Simulation summary

We ran r2SCAN + one-dimensional multiphonon theory with HSE06 coupling on Si on Hf's site next to W on Hf's site in monoclinic HfO2 in P21/c (net spin 2 μB at charge -2 and 1 μB at charge -3, in a metastable form at charge -2) (remark: the pair isn't bound at some charges; one charge would lose its carrier to a band; such values missed their lab check badly, and real capture can be far faster) and found that its direct multiphonon capture cross-section at 300 K (electron capture at charge -2) is 8.2e-21 cm².
We ran DD-r2SCAN + one-dimensional multiphonon theory with HSE06 coupling on the C-H pair (C_O–Hᵢ) in monoclinic gallium sesquioxide (3-coordinate O site, mean O–Ga bond length 1.91 Å, spin-only moments 1 μB (charge +2) and 0 μB (charge +1), charge +1 in a higher-lying local minimum) (remark: it has rearranged away from the named sites; one charge is never the lowest (negative U); other routes probably dominate; such values missed their lab check badly, and real capture can be far faster) and found that its direct multiphonon capture cross-section at 300 K (electron capture at charge +2) is 1.7e-15 cm².
When the Sb-Si pair (Sb_Si–Siᵢ) in diamond cubic elemental silicon in Fd-3m, cubic (M_tot = 0 μ_B at q = +1, M_tot = 1 μ_B at q = 0, metastable state at q = +1) is calculated with r2SCAN + one-dimensional multiphonon theory with HSE06 coupling (remark: it has rearranged away from the named sites; one charge would lose its carrier to a band; other routes probably dominate; such values missed their lab check badly, and real capture can be far faster), the direct multiphonon capture cross-section at 300 K (hole capture at charge 0) is 2.5e-20 cm².
When F on C's site in 3C-SiC in F-43m (net spin 0 μB at charge +3 and 1 μB at charge +2) is calculated with r2SCAN + one-dimensional multiphonon theory with HSE06 coupling (remark: other routes probably dominate; the repulsion is overstated; such values missed their lab check badly, and real capture can be far faster), the direct multiphonon capture cross-section at 300 K (hole capture at charge +2) is 1.6e-22 cm².
When a Rh-for-Sn substitution in rutile tin(IV) oxide (μ_tot(q = +1) = 2 μB, μ_tot(q = 0) = 1 μB) is calculated with HISS + one-dimensional multiphonon theory with HSE06 coupling (remark: other routes probably dominate; depends on where the coupling is taken; such values missed their lab check badly, and real capture can be far faster), the direct multiphonon capture cross-section at 300 K (hole capture at charge 0) is 1.3e-20 cm².
We ran DD-r2SCAN + one-dimensional multiphonon theory with HSE06 coupling on interstitial N in HfZrO4 in Pc (net spin 1 μB at charge 0 and 0 μB at charge -1) (remark: one vibration describes it poorly; the host also self-traps holes; other routes probably dominate; depends on where the coupling is taken; such values missed their lab check badly, and real capture can be far faster) and found that its direct multiphonon capture cross-section at 300 K (hole capture at charge -1) is 1.8e-17 cm².
When Cu on Zr's site in monoclinic ZrO2 in P21/c (net spin 1 μB at charge -2 and 0 μB at charge -3) is calculated with r2SCAN + one-dimensional multiphonon theory with HSE06 coupling (remark: such values missed their lab check badly, and real capture can be far faster), the direct multiphonon capture cross-section at 300 K (electron capture at charge -2) is 2e-19 cm².